* Mg4CuGa [#97]: HSE06 formation energy -0.11 eV per atom
* Ba3NiO4 [#167]: r²SCAN+rVV10 formation energy -2.43 eV per atom
* InMnGaF6 [P312]: r²SCAN+rVV10 formation energy -2.65 eV per atom
* BiSbS2F2 [Pmn21]: r²SCAN+D3(BJ)-ATM+SOC formation energy -1.27 eV per atom